Relaxed structures from a DFT study of the reaction O-Co(iPr-amd)* + H2 → O-CoH* + HiPr-amd (co-reactant's ligand exchange; following O-H* + Co(iPr-amd)2 → O-Co(iPr-amd)* + HiPr-amd; the grafted Co is bonded to one O and one OH of the surface; iPr-amd = N,N'-diisopropylacetamidinato) on α-cristobalite SiO2(101) with 4.9 single silanols per nm²

They can include metastable forms and reference structures, such as a clean host or a free molecule. Learned potentials proposed many of the starting structures, and made any amorphous part.

A slab (C8CoH32N2O64Si32, net moment 1 μB), relaxed in r2SCAN+rVV10 with the first 40 atoms held:
139
Lattice="12.8567 0 0 -2.0524 12.6918 0 0 0 25" pbc="T T F"
H 7.08 2.814 6
H 3.353 5.987 6
H -0.375 9.16 6
H 8.755 12.333 6
H 1.73 0.184 6.474
H 10.859 3.357 6.474
H 7.132 6.53 6.474
H 3.405 9.703 6.474
O 5.86 1.102 7.332
O 2.133 4.275 7.332
O 11.262 7.448 7.332
O 7.535 10.621 7.332
Si 6.589 2.542 7.355
Si 2.862 5.715 7.355
Si -0.866 8.888 7.355
Si 8.264 12.061 7.355
Si 2.254 0.295 7.843
O 9.267 0.518 7.774
Si 11.383 3.467 7.843
O 5.539 3.691 7.774
Si 7.656 6.64 7.843
O 1.812 6.864 7.774
Si 3.929 9.813 7.843
O 10.941 10.037 7.774
O 0 2.816 7.898
O 9.129 5.989 7.898
O 5.402 9.162 7.898
O 1.675 12.335 7.898
Si 5.232 0.017 8.345
O 2.383 1.84 8.29
Si 1.505 3.19 8.345
O 11.512 5.013 8.29
Si 10.634 6.363 8.345
O 7.785 8.186 8.29
Si 6.907 9.536 8.345
O 4.058 11.358 8.29
O 7.806 2.577 8.414
O 4.078 5.75 8.414
O 0.351 8.923 8.414
O 9.481 12.096 8.414
Si 9.105 1.719 8.854
O 10.407 2.675 8.866
Si 5.376 4.892 8.86
O 6.681 5.846 8.864
Si 1.648 8.062 8.852
O 2.953 9.016 8.863
Si 10.785 11.237 8.86
O -0.777 12.2 8.861
O 5.192 0.689 9.811
O 1.528 3.863 9.803
O 10.65 7 9.826
O 6.945 10.178 9.822
O 1.437 7.456 10.332
O 8.916 1.152 10.362
O 5.19 4.349 10.376
O 10.639 10.673 10.369
O 0.091 2.176 11.195
Si 0.847 3.611 11.234
O 9.187 5.343 11.246
O 5.485 8.495 11.214
Si 4.554 0.446 11.274
Si 9.976 6.762 11.265
Si 6.269 9.911 11.253
O 1.765 11.707 11.293
O -0.203 4.795 11.561
O 8.965 7.977 11.597
O 5.227 11.109 11.57
O 3.544 1.635 11.687
Si 9.393 1.356 11.898
Si 5.636 4.55 11.924
Si 1.909 7.69 11.864
Si -1.745 10.891 11.912
O 3.387 7.072 12.095
O 10.877 0.791 12.151
O 7.112 3.954 12.186
O 2.047 9.246 12.206
O -0.281 10.309 12.22
O 5.812 0.528 12.303
O 9.456 2.916 12.303
O 5.756 6.114 12.329
O -1.675 12.465 12.278
Si 12.431 1.165 12.36
O 2.007 3.674 12.351
Si 8.663 4.319 12.397
O 11.13 6.78 12.399
Si 4.914 7.489 12.36
O 7.416 9.953 12.392
Si 1.296 10.663 12.475
Si -0.405 5.904 12.728
Si 8.755 9.106 12.743
Si 5.003 12.273 12.66
O 8.369 0.503 12.838
Si 3.29 2.79 12.801
O 0.868 6.893 12.822
O 10.02 10.106 12.828
O 4.59 3.759 12.872
O -0.181 1.915 13.791
O 8.929 5.019 13.849
O 5.081 8.259 13.798
O 1.673 11.234 13.894
H 0.751 1.947 14.07
H 9.854 5.012 14.136
O -0.751 5.146 14.132
H 4.608 10.542 14.052
O 4.559 11.512 14.071
O 2.804 2.203 14.225
H -0.435 4.238 14.222
H 5.976 8.248 14.163
O 8.42 8.384 14.166
H 8.749 7.486 14.288
H 7.224 2.239 14.501
H 3.187 1.468 14.758
H -0.546 11.759 14.92
Co 2.835 12.188 14.967
H 8.27 0.107 15.525
C 7.144 2.62 15.521
H 6.326 3.342 15.541
H 0.837 0.511 15.702
H 8.072 3.141 15.763
C -0.818 12.204 15.878
N 3.552 0.259 16.12
N 5.653 0.795 16.125
H 1.084 10.261 16.31
H -1.61 11.603 16.329
C 8.058 0.492 16.521
C 6.891 1.471 16.49
C 4.528 0.872 16.815
C 0.399 12.249 16.786
H 8.954 0.995 16.887
C 0.839 10.846 17.198
H 5.79 12.339 17.178
H 6.775 1.882 17.5
H 2.188 0.116 17.694
H 0.038 10.337 17.739
H 1.721 10.881 17.843
C 4.354 1.543 18.139
H 4.844 2.517 18.137
H 3.3 1.688 18.363
H 4.802 0.95 18.94

A slab (C8CoH32N2O64Si32, net moment 1 μB), relaxed in r2SCAN+rVV10 with the first 40 atoms held:
139
Lattice="12.8567 0 0 -2.0524 12.6918 0 0 0 25" pbc="T T F"
H 7.08 2.814 6
H 3.353 5.987 6
H -0.375 9.16 6
H 8.755 12.333 6
H 1.73 0.184 6.474
H 10.859 3.357 6.474
H 7.132 6.53 6.474
H 3.405 9.703 6.474
O 5.86 1.102 7.332
O 2.133 4.275 7.332
O 11.262 7.448 7.332
O 7.535 10.621 7.332
Si 6.589 2.542 7.355
Si 2.862 5.715 7.355
Si -0.866 8.888 7.355
Si 8.264 12.061 7.355
Si 2.254 0.295 7.843
O 9.267 0.518 7.774
Si 11.383 3.467 7.843
O 5.539 3.691 7.774
Si 7.656 6.64 7.843
O 1.812 6.864 7.774
Si 3.929 9.813 7.843
O 10.941 10.037 7.774
O 0 2.816 7.898
O 9.129 5.989 7.898
O 5.402 9.162 7.898
O 1.675 12.335 7.898
Si 5.232 0.017 8.345
O 2.383 1.84 8.29
Si 1.505 3.19 8.345
O 11.512 5.013 8.29
Si 10.634 6.363 8.345
O 7.785 8.186 8.29
Si 6.907 9.536 8.345
O 4.058 11.358 8.29
O 7.806 2.577 8.414
O 4.078 5.75 8.414
O 0.351 8.923 8.414
O 9.481 12.096 8.414
Si 9.105 1.719 8.854
O 10.407 2.675 8.866
Si 5.376 4.892 8.86
O 6.681 5.846 8.864
Si 1.648 8.062 8.851
O 2.954 9.016 8.863
Si 10.785 11.238 8.86
O -0.776 12.201 8.861
O 5.191 0.688 9.811
O 1.528 3.864 9.803
O 10.65 6.999 9.826
O 6.946 10.178 9.822
O 1.437 7.456 10.332
O 8.916 1.152 10.362
O 5.19 4.349 10.376
O 10.64 10.674 10.369
O 0.094 2.174 11.194
Si 0.848 3.61 11.234
O 9.189 5.341 11.247
O 5.487 8.493 11.214
Si 4.554 0.445 11.274
Si 9.976 6.761 11.265
Si 6.27 9.91 11.253
O 1.767 11.705 11.294
O -0.204 4.793 11.561
O 8.965 7.975 11.597
O 5.226 11.107 11.57
O 3.544 1.634 11.688
Si 9.394 1.355 11.898
Si 5.637 4.55 11.924
Si 1.91 7.688 11.864
Si -1.745 10.89 11.913
O 3.388 7.072 12.094
O 10.877 0.791 12.151
O 7.112 3.953 12.185
O 2.047 9.244 12.208
O -0.28 10.309 12.222
O 5.813 0.526 12.303
O 9.456 2.914 12.306
O 2.009 3.675 12.349
O 5.757 6.113 12.331
O -1.676 12.464 12.281
Si 12.432 1.165 12.36
Si 8.664 4.318 12.397
O 11.131 6.78 12.399
Si 4.914 7.489 12.359
O 7.417 9.952 12.391
Si 1.297 10.662 12.477
Si -0.405 5.902 12.727
Si 8.755 9.104 12.743
Si 5.004 12.27 12.66
O 8.37 0.5 12.838
Si 3.29 2.79 12.801
O 0.87 6.89 12.822
O 10.021 10.103 12.828
O 4.591 3.758 12.872
O -0.181 1.917 13.791
O 8.928 5.02 13.849
O 5.081 8.26 13.797
O 1.676 11.232 13.897
H 4.607 10.538 14.049
H 0.752 1.952 14.068
H 9.853 5.011 14.137
O -0.75 5.146 14.132
O 4.56 11.508 14.071
O 2.802 2.205 14.225
H -0.437 4.237 14.22
H 5.976 8.249 14.162
O 8.42 8.382 14.166
H 8.744 7.482 14.284
H 7.216 2.239 14.493
H 3.182 1.47 14.763
H -0.529 11.727 14.929
Co 2.838 12.187 14.968
H 8.269 0.1 15.509
C 7.15 2.619 15.515
H 6.336 3.346 15.545
H 0.836 0.492 15.67
H 8.083 3.133 15.749
C -0.811 12.193 15.874
N 3.554 0.272 16.109
N 5.657 0.797 16.125
H -1.599 11.597 16.336
H 1.116 10.281 16.367
C 8.063 0.485 16.507
C 6.899 1.469 16.484
C 4.527 0.893 16.802
C 0.401 12.272 16.787
H 8.962 0.987 16.867
C 0.85 10.883 17.238
H 5.796 12.333 17.165
H 6.791 1.878 17.495
H 2.183 0.162 17.678
H 0.046 10.377 17.775
H 1.72 10.944 17.896
C 4.334 1.587 18.112
H 4.92 2.503 18.153
H 3.286 1.839 18.257
H 4.653 0.949 18.941

A slab (C8CoH32N2O64Si32, net moment 1 μB), relaxed in r2SCAN+rVV10 with the first 40 atoms held:
139
Lattice="12.8567 0 0 -2.0524 12.6918 0 0 0 25" pbc="T T F"
H 7.08 2.814 6
H 3.353 5.987 6
H -0.375 9.16 6
H 8.755 12.333 6
H 1.73 0.184 6.474
H 10.859 3.357 6.474
H 7.132 6.53 6.474
H 3.405 9.703 6.474
O 5.86 1.102 7.332
O 2.133 4.275 7.332
O 11.262 7.448 7.332
O 7.535 10.621 7.332
Si 6.589 2.542 7.355
Si 2.862 5.715 7.355
Si -0.866 8.888 7.355
Si 8.264 12.061 7.355
Si 2.254 0.295 7.843
O 9.267 0.518 7.774
Si 11.383 3.467 7.843
O 5.539 3.691 7.774
Si 7.656 6.64 7.843
O 1.812 6.864 7.774
Si 3.929 9.813 7.843
O 10.941 10.037 7.774
O 0 2.816 7.898
O 9.129 5.989 7.898
O 5.402 9.162 7.898
O 1.675 12.335 7.898
Si 5.232 0.017 8.345
O 2.383 1.84 8.29
Si 1.505 3.19 8.345
O 11.512 5.013 8.29
Si 10.634 6.363 8.345
O 7.785 8.186 8.29
Si 6.907 9.536 8.345
O 4.058 11.358 8.29
O 7.806 2.577 8.414
O 4.078 5.75 8.414
O 0.351 8.923 8.414
O 9.481 12.096 8.414
Si 9.106 1.719 8.856
O 10.407 2.675 8.866
Si 5.377 4.893 8.86
O 6.681 5.847 8.864
Si 1.648 8.063 8.851
O 2.953 9.017 8.863
Si 10.785 11.237 8.859
O -0.777 12.2 8.861
O 5.194 0.695 9.808
O 1.514 3.859 9.805
O 10.648 6.997 9.827
O 6.946 10.183 9.82
O 1.443 7.459 10.333
O 8.928 1.149 10.365
O 5.195 4.349 10.376
O 10.632 10.665 10.362
O 0.084 2.191 11.239
Si 0.841 3.626 11.242
O 5.486 8.502 11.211
Si 4.548 0.46 11.269
O 9.194 5.342 11.262
Si 9.975 6.765 11.269
Si 6.269 9.918 11.25
O 1.75 11.725 11.279
O -0.202 4.816 11.566
O 8.959 7.977 11.596
O 5.225 11.114 11.568
O 3.548 1.659 11.677
Si 9.399 1.351 11.905
Si 5.644 4.558 11.922
Si 1.917 7.705 11.862
Si -1.744 10.882 11.902
O 3.391 7.083 12.102
O 10.88 0.786 12.176
O 7.115 3.954 12.19
O 2.062 9.265 12.19
O -0.28 10.294 12.199
O 5.805 0.528 12.302
O 9.46 2.912 12.306
O 2.013 3.705 12.344
O 5.766 6.122 12.32
O -1.668 12.456 12.262
Si 12.437 1.152 12.386
Si 8.667 4.314 12.406
O 11.128 6.797 12.404
Si 4.921 7.496 12.359
O 7.417 9.961 12.388
Si 1.29 10.673 12.458
Si -0.401 5.928 12.731
Si 8.753 9.11 12.74
Si 4.998 12.275 12.659
O 8.365 0.503 12.84
Si 3.291 2.814 12.792
O 0.871 6.92 12.823
O 10.024 10.102 12.826
O 4.595 3.776 12.873
O -0.158 1.845 13.841
O 5.095 8.264 13.797
O 8.926 5.002 13.865
O 1.652 11.257 13.876
H 0.781 1.899 14.096
O -0.741 5.181 14.142
H 4.608 10.54 14.053
O 4.549 11.51 14.069
O 2.801 2.227 14.212
H 9.85 4.996 14.156
H 5.992 8.252 14.159
O 8.411 8.394 14.165
H -0.379 4.296 14.265
H 8.756 7.505 14.302
H 7.285 2.103 14.623
H 3.219 1.51 14.766
Co 2.826 12.197 14.942
H -0.272 12.194 15.362
C 7.174 2.49 15.638
H 6.368 3.226 15.628
H 6.155 12.622 15.673
H 8.102 2.995 15.912
N 3.515 0.33 15.979
N 5.623 0.709 16.212
C 0.16 12.458 16.332
H 1.308 1.739 16.505
C 6.867 1.35 16.607
H 0.927 10.458 16.592
C 8.003 0.337 16.663
C 4.445 0.856 16.799
H 0.246 0.397 16.933
C 1.27 0.767 17.001
H 8.913 0.818 17.027
C 0.301 11.168 17.133
H -0.677 10.71 17.293
H 5.703 12.202 17.331
H 6.744 1.776 17.609
H 3.517 2.366 17.977
H 1.501 0.91 18.058
C 4.172 1.505 18.117
H 0.751 11.357 18.112
H 5.086 1.834 18.605
H 3.657 0.808 18.777

A slab (C8CoH32N2O64Si32, net moment 3 μB), relaxed in r2SCAN+rVV10 with the first 40 atoms held:
139
Lattice="12.8567 0 0 -2.0524 12.6918 0 0 0 25" pbc="T T F"
H 7.08 2.814 6
H 3.353 5.987 6
H -0.375 9.16 6
H 8.755 12.333 6
H 1.73 0.184 6.474
H 10.859 3.357 6.474
H 7.132 6.53 6.474
H 3.405 9.703 6.474
O 5.86 1.102 7.332
O 2.133 4.275 7.332
O 11.262 7.448 7.332
O 7.535 10.621 7.332
Si 6.589 2.542 7.355
Si 2.862 5.715 7.355
Si -0.866 8.888 7.355
Si 8.264 12.061 7.355
Si 2.254 0.294 7.843
O 9.266 0.518 7.774
Si 11.383 3.467 7.843
O 5.539 3.691 7.774
Si 7.656 6.64 7.843
O 1.812 6.864 7.774
Si 3.929 9.813 7.843
O 10.942 10.037 7.774
O 0 2.816 7.898
O 9.129 5.989 7.898
O 5.402 9.162 7.898
O 1.675 12.335 7.898
Si 5.232 0.017 8.345
O 2.383 1.84 8.29
Si 1.505 3.19 8.345
O 11.512 5.013 8.29
Si 10.634 6.363 8.345
O 7.785 8.186 8.29
Si 6.907 9.536 8.345
O 4.058 11.358 8.29
O 7.806 2.577 8.414
O 4.078 5.75 8.414
O 0.351 8.923 8.414
O 9.48 12.096 8.414
Si 9.106 1.719 8.853
O 10.406 2.676 8.866
Si 5.38 4.896 8.851
O 6.681 5.851 8.862
Si 1.649 8.064 8.853
O 2.954 9.018 8.862
Si 10.78 11.236 8.855
O -0.778 12.195 8.862
O 5.221 0.659 9.83
O 1.519 3.824 9.827
O 10.647 6.999 9.827
O 6.942 10.188 9.818
O 1.457 7.464 10.339
O 10.578 10.654 10.347
O 8.922 1.144 10.356
O 5.21 4.344 10.359
O 0.038 2.177 11.248
O 5.456 8.523 11.199
Si 6.255 9.929 11.244
Si 4.53 0.432 11.274
Si 0.834 3.589 11.264
O 9.189 5.347 11.258
Si 9.975 6.766 11.267
O 1.691 11.72 11.264
O 3.57 1.673 11.644
O -0.18 4.808 11.58
O 8.954 7.973 11.597
O 5.226 11.133 11.571
Si 9.391 1.354 11.893
Si 5.657 4.578 11.898
Si 1.92 7.718 11.873
Si 11.073 10.857 11.88
O 3.394 7.1 12.132
O -0.328 10.228 12.115
O 10.856 0.752 12.171
O 7.118 3.955 12.192
O 2.047 9.28 12.203
O -1.677 12.429 12.238
O 9.478 2.917 12.277
O 5.787 6.144 12.279
O 5.731 0.438 12.383
Si 12.414 1.116 12.384
O 1.975 3.609 12.406
Si 8.675 4.311 12.399
O 11.13 6.787 12.4
Si 4.93 7.509 12.357
O 7.397 9.953 12.388
Si 1.212 10.661 12.431
Si -0.395 5.927 12.734
Si 8.729 9.1 12.741
Si 5.003 12.268 12.689
O 8.326 0.554 12.828
Si 3.324 2.801 12.793
O 4.582 3.824 12.83
O 0.872 6.924 12.825
O 9.995 10.096 12.828
O 5.15 8.257 13.799
O -0.192 1.779 13.853
O 8.933 4.977 13.867
O 1.468 11.26 13.866
O -0.744 5.195 14.15
H 6.054 8.212 14.143
H 4.824 10.549 14.148
O 4.658 11.505 14.126
H 0.709 1.707 14.197
O 3.038 2.173 14.248
H 9.856 4.971 14.161
O 8.368 8.382 14.16
H 6.33 2.342 14.29
H -0.324 4.344 14.321
H 8.766 7.523 14.335
H 3.813 1.84 14.785
Co 2.756 12.118 14.896
H 6.565 4.436 15.345
C 6.262 2.307 15.382
H 8.398 2.593 15.543
H 7.905 0.895 15.557
N 5.236 1.284 15.633
H 4.873 3.975 15.555
C 5.897 3.723 15.833
C 7.639 1.894 15.902
H 1.161 9.949 16.643
N 2.285 12.34 16.815
C 4.839 0.867 16.859
H 6.01 3.856 16.91
H -0.371 11.983 16.902
H 7.674 1.899 16.994
H 2.628 9.83 17.625
C 1.595 10.18 17.618
C 1.533 11.681 17.865
C 0.089 12.18 17.873
H 4.277 2.575 17.997
H 2.097 0.563 18.057
C 4.917 1.697 18.103
H 5.931 2.058 18.264
H 1.039 9.638 18.384
H -0.494 11.673 18.644
H 1.987 11.889 18.844
H 4.6 1.137 18.979

A slab (C8CoH32N2O64Si32, net moment 3 μB), relaxed in r2SCAN+rVV10 with the first 40 atoms held:
139
Lattice="12.8567 0 0 -2.0524 12.6918 0 0 0 25" pbc="T T F"
H 7.08 2.814 6
H 3.353 5.987 6
H -0.375 9.16 6
H 8.755 12.333 6
H 1.73 0.184 6.474
H 10.859 3.357 6.474
H 7.132 6.53 6.474
H 3.405 9.703 6.474
O 5.86 1.102 7.332
O 2.133 4.275 7.332
O 11.262 7.448 7.332
O 7.535 10.621 7.332
Si 6.589 2.542 7.355
Si 2.862 5.715 7.355
Si -0.866 8.888 7.355
Si 8.264 12.061 7.355
Si 2.254 0.294 7.843
O 9.266 0.518 7.774
Si 11.383 3.467 7.843
O 5.539 3.691 7.774
Si 7.656 6.64 7.843
O 1.812 6.864 7.774
Si 3.929 9.813 7.843
O 10.942 10.037 7.774
O 0 2.816 7.898
O 9.129 5.989 7.898
O 5.402 9.162 7.898
O 1.675 12.335 7.898
Si 5.232 0.017 8.345
O 2.383 1.84 8.29
Si 1.505 3.19 8.345
O 11.512 5.013 8.29
Si 10.634 6.363 8.345
O 7.785 8.186 8.29
Si 6.907 9.536 8.345
O 4.058 11.358 8.29
O 7.806 2.577 8.414
O 4.078 5.75 8.414
O 0.351 8.923 8.414
O 9.48 12.096 8.414
Si 9.106 1.719 8.853
O 10.406 2.676 8.866
Si 5.38 4.896 8.851
O 6.681 5.851 8.862
Si 1.649 8.064 8.853
O 2.954 9.018 8.862
Si 10.779 11.236 8.855
O -0.778 12.195 8.862
O 5.222 0.659 9.83
O 1.518 3.824 9.827
O 10.647 7 9.826
O 6.941 10.189 9.818
O 1.457 7.464 10.339
O 10.578 10.653 10.346
O 8.922 1.144 10.357
O 5.211 4.345 10.359
O 0.037 2.178 11.25
O 5.456 8.524 11.199
Si 6.255 9.929 11.244
Si 4.53 0.433 11.273
Si 0.833 3.59 11.264
O 9.189 5.347 11.258
Si 9.975 6.766 11.267
O 1.69 11.721 11.262
O 3.57 1.675 11.642
O -0.18 4.81 11.58
O 8.954 7.973 11.597
O 5.226 11.134 11.571
Si 9.391 1.354 11.894
Si 5.658 4.579 11.898
Si 1.92 7.718 11.872
Si 11.073 10.857 11.879
O 3.394 7.101 12.132
O -0.329 10.228 12.115
O 10.855 0.752 12.173
O 7.119 3.956 12.192
O 2.048 9.28 12.201
O -1.678 12.43 12.237
O 9.478 2.918 12.277
O 5.787 6.145 12.28
O 5.73 0.437 12.384
Si 12.414 1.116 12.385
O 1.974 3.611 12.405
Si 8.675 4.311 12.399
O 11.13 6.789 12.4
Si 4.93 7.51 12.357
O 7.396 9.954 12.388
Si 1.212 10.662 12.429
Si -0.396 5.929 12.734
Si 8.729 9.101 12.741
Si 5.002 12.268 12.69
O 8.325 0.556 12.83
Si 3.324 2.803 12.791
O 4.583 3.824 12.829
O 0.872 6.925 12.825
O 9.995 10.096 12.828
O 5.149 8.259 13.799
O -0.192 1.776 13.855
O 8.934 4.977 13.868
O 1.469 11.261 13.864
O -0.745 5.196 14.15
H 6.053 8.214 14.144
H 4.82 10.548 14.148
O 4.656 11.505 14.126
H 0.71 1.703 14.199
O 3.04 2.174 14.246
H 9.857 4.971 14.161
O 8.369 8.383 14.16
H 6.369 2.337 14.298
H -0.323 4.348 14.322
H 8.766 7.523 14.335
H 3.821 1.846 14.778
Co 2.756 12.127 14.89
H 6.595 4.433 15.344
C 6.278 2.307 15.389
H 4.897 3.985 15.535
H 7.909 0.886 15.596
N 5.242 1.292 15.624
H 8.412 2.582 15.606
C 5.916 3.728 15.828
C 7.64 1.885 15.94
H 1.117 9.983 16.604
H -0.411 12.035 16.667
C 4.798 0.896 16.841
N 2.238 12.371 16.795
H 6.017 3.867 16.905
H 7.645 1.881 17.033
C 1.465 10.241 17.607
H 2.489 9.882 17.716
C -0.035 12.26 17.668
H 1.971 0.65 17.813
C 1.399 11.75 17.8
H 4.215 2.633 17.926
C 4.832 1.745 18.074
H 5.846 2.089 18.276
H 0.836 9.728 18.336
H -0.69 11.785 18.401
H 1.77 11.987 18.807
H 4.466 1.203 18.943

A slab (C8CoH34N2O64Si32, net moment 1 μB), relaxed in r2SCAN+rVV10 with the first 40 atoms held:
141
Lattice="12.8567 0 0 -2.0524 12.6918 0 0 0 25" pbc="T T F"
H 7.08 2.814 6
H 3.353 5.987 6
H -0.375 9.16 6
H 8.755 12.333 6
H 1.73 0.184 6.474
H 10.859 3.357 6.474
H 7.132 6.53 6.474
H 3.405 9.703 6.474
O 5.86 1.102 7.332
O 2.133 4.275 7.332
O 11.262 7.448 7.332
O 7.535 10.621 7.332
Si 6.589 2.542 7.355
Si 2.862 5.715 7.355
Si -0.866 8.888 7.355
Si 8.264 12.061 7.355
Si 2.254 0.294 7.843
O 9.266 0.518 7.774
Si 11.383 3.467 7.843
O 5.539 3.691 7.774
Si 7.656 6.64 7.843
O 1.812 6.864 7.774
Si 3.929 9.813 7.843
O 10.942 10.037 7.774
O 0 2.816 7.898
O 9.129 5.989 7.898
O 5.402 9.162 7.898
O 1.675 12.335 7.898
Si 5.232 0.017 8.345
O 2.383 1.84 8.29
Si 1.505 3.19 8.345
O 11.512 5.013 8.29
Si 10.634 6.363 8.345
O 7.785 8.186 8.29
Si 6.907 9.536 8.345
O 4.058 11.358 8.29
O 7.806 2.577 8.414
O 4.078 5.75 8.414
O 0.351 8.923 8.414
O 9.48 12.096 8.414
Si 9.109 1.721 8.846
O 10.407 2.679 8.866
Si 5.376 4.892 8.86
O 6.681 5.845 8.864
Si 1.648 8.063 8.854
O 2.955 9.016 8.863
Si 10.78 11.236 8.857
O -0.778 12.197 8.861
O 5.237 0.66 9.843
O 1.506 3.857 9.803
O 10.653 7.005 9.823
O 6.944 10.163 9.827
O 8.932 1.137 10.342
O 1.442 7.47 10.341
O 5.19 4.337 10.372
O 10.585 10.666 10.354
O 1.692 11.652 11.147
O 0.082 2.165 11.228
Si 0.841 3.599 11.241
O 9.181 5.347 11.226
O 5.496 8.459 11.222
Si 4.52 0.364 11.263
Si 9.974 6.763 11.259
Si 6.27 9.879 11.256
O -0.2 4.787 11.581
O 8.958 7.97 11.595
O 5.226 11.076 11.573
O 3.555 1.576 11.72
Si 9.399 1.357 11.874
Si 5.637 4.524 11.92
Si 1.906 7.703 11.877
Si 11.075 10.866 11.891
O 3.38 7.083 12.115
O -0.327 10.238 12.133
O 10.867 0.769 12.167
O 7.122 3.939 12.172
O 2.032 9.26 12.235
O 9.482 2.92 12.258
O 2.034 3.662 12.319
O 5.739 6.081 12.342
O -1.68 12.436 12.263
O 5.688 0.287 12.433
Si 12.426 1.135 12.382
Si 8.675 4.312 12.371
O 11.122 6.772 12.397
Si 4.915 7.468 12.378
O 7.407 9.935 12.401
Si 1.226 10.667 12.39
Si -0.409 5.907 12.735
Si 5.049 12.198 12.708
O 8.314 0.559 12.783
Si 3.286 2.761 12.807
O 0.862 6.899 12.825
Si 8.744 9.088 12.752
O 10.002 10.093 12.834
O 4.608 3.703 12.863
O -0.183 1.842 13.829
O 8.952 4.99 13.831
O 5.1 8.224 13.816
O 1.54 11.381 13.758
H 0.749 1.875 14.113
H 9.879 4.983 14.114
O -0.765 5.168 14.146
O 2.736 2.234 14.233
H 7.002 2.369 14.226
H 5.998 8.221 14.174
O 8.405 8.36 14.17
H 4.686 10.566 14.207
O 4.813 11.526 14.182
H -0.394 4.288 14.287
H 8.775 7.482 14.315
Co 2.737 12.671 14.399
H 3.161 1.576 14.841
C 6.807 2.296 15.3
H 5.504 4.026 15.314
H -0.382 11.781 15.308
N 5.683 1.37 15.397
H 7.226 4.398 15.484
H 8.325 0.774 15.588
H 8.919 2.436 15.711
C 6.438 3.702 15.774
N 3.861 0.397 16.025
C 8.085 1.773 15.953
H 1.17 0.519 16.229
H 1.62 10.389 16.157
C -0.437 12.217 16.306
C 4.919 1.13 16.442
H 6.327 3.756 16.858
H -1.09 11.599 16.925
H 5.134 11.582 16.936
C 0.962 12.293 16.906
H 7.996 1.727 17.041
C 1.554 10.903 17.118
H 2.557 10.962 17.546
H 5.278 11.285 17.602
H 0.927 10.313 17.789
H 2.949 0.114 17.875
C 5.124 1.54 17.864
H 6.085 2.019 18.01
H 4.334 2.226 18.179
H 5.071 0.662 18.511

A slab (C8CoH34N2O64Si32, net moment 1 μB), relaxed in r2SCAN+rVV10 with the first 40 atoms held:
141
Lattice="12.8567 0 0 -2.0524 12.6918 0 0 0 25" pbc="T T F"
H 7.08 2.814 6
H 3.353 5.987 6
H -0.375 9.16 6
H 8.755 12.333 6
H 1.73 0.184 6.474
H 10.859 3.357 6.474
H 7.132 6.53 6.474
H 3.405 9.703 6.474
O 5.86 1.102 7.332
O 2.133 4.275 7.332
O 11.262 7.448 7.332
O 7.535 10.621 7.332
Si 6.589 2.542 7.355
Si 2.862 5.715 7.355
Si -0.866 8.888 7.355
Si 8.264 12.061 7.355
Si 2.254 0.294 7.843
O 9.266 0.518 7.774
Si 11.383 3.467 7.843
O 5.539 3.691 7.774
Si 7.656 6.64 7.843
O 1.812 6.864 7.774
Si 3.929 9.813 7.843
O 10.942 10.037 7.774
O 0 2.816 7.898
O 9.129 5.989 7.898
O 5.402 9.162 7.898
O 1.675 12.335 7.898
Si 5.232 0.017 8.345
O 2.383 1.84 8.29
Si 1.505 3.19 8.345
O 11.512 5.013 8.29
Si 10.634 6.363 8.345
O 7.785 8.186 8.29
Si 6.907 9.536 8.345
O 4.058 11.358 8.29
O 7.806 2.577 8.414
O 4.078 5.75 8.414
O 0.351 8.923 8.414
O 9.48 12.096 8.414
Si 9.109 1.722 8.847
Si 1.643 8.063 8.847
O 10.408 2.678 8.866
Si 5.375 4.893 8.862
O 6.681 5.845 8.865
O 2.956 9.01 8.866
Si 10.783 11.238 8.856
O -0.776 12.199 8.86
O 5.244 0.66 9.841
O 1.524 3.862 9.8
O 10.653 7.004 9.824
O 6.953 10.132 9.843
O 8.934 1.144 10.348
O 1.382 7.458 10.319
O 5.184 4.353 10.38
O 10.609 10.671 10.355
O 0.111 2.143 11.194
Si 0.862 3.578 11.233
O 9.194 5.337 11.226
O 1.765 11.606 11.158
Si 4.554 0.339 11.268
Si 9.99 6.753 11.267
O 5.526 8.444 11.287
Si 6.324 9.853 11.296
O -0.191 4.749 11.583
O 8.98 7.957 11.625
O 5.282 11.055 11.612
O 3.561 1.524 11.734
Si 1.893 7.647 11.839
Si 9.421 1.36 11.876
Si 5.632 4.511 11.931
Si -1.738 10.872 11.886
O 3.364 6.984 11.974
O 10.893 0.771 12.146
O -0.282 10.238 12.12
O 7.124 3.934 12.158
O 2.057 9.191 12.235
O 9.491 2.921 12.274
O 2.051 3.628 12.315
O -1.637 12.441 12.264
O 5.735 0.293 12.423
Si 12.453 1.131 12.362
Si 8.675 4.31 12.37
O 5.705 6.057 12.412
O 11.148 6.742 12.393
Si 4.86 7.434 12.36
O 7.46 9.895 12.437
Si 1.28 10.618 12.392
Si -0.398 5.864 12.74
Si 5.086 12.199 12.717
O 8.354 0.555 12.8
Si 3.296 2.72 12.808
O 0.883 6.848 12.826
Si 8.819 9.076 12.796
O 10.048 10.117 12.833
O 4.619 3.659 12.864
O -0.164 1.864 13.8
O 8.906 4.998 13.832
O 4.92 8.25 13.779
O 1.615 11.3 13.77
H 0.764 1.887 14.096
H 9.828 5.066 14.121
O 2.744 2.2 14.236
H -0.45 4.201 14.234
O -0.736 5.12 14.15
O 8.709 8.377 14.25
H 4.769 10.576 14.225
O 4.808 11.543 14.195
H 7.049 2.327 14.273
H 8.473 7.444 14.273
Co 2.787 12.615 14.422
H 4.457 7.856 14.522
H 3.16 1.526 14.834
C 6.819 2.269 15.341
H 5.525 4.002 15.301
H 2.447 7.581 15.308
H -0.334 11.658 15.292
N 5.683 1.357 15.414
H 7.245 4.372 15.494
H 8.298 0.728 15.701
H 2.787 7.066 15.725
H 8.92 2.38 15.817
C 6.45 3.685 15.785
N 3.862 0.36 16.014
C 8.066 1.737 16.043
H 1.17 0.398 16.183
H 1.699 10.352 16.158
C -0.411 12.11 16.282
C 4.904 1.114 16.444
H 6.32 3.761 16.865
H -1.052 11.484 16.905
C 0.979 12.236 16.893
H 7.941 1.713 17.127
C 1.618 10.867 17.117
H 2.619 10.964 17.545
H 1.011 10.262 17.793
H 2.943 0.06 17.859
C 5.069 1.536 17.868
H 5.984 2.097 18.02
H 4.22 2.147 18.183
H 5.091 0.655 18.513
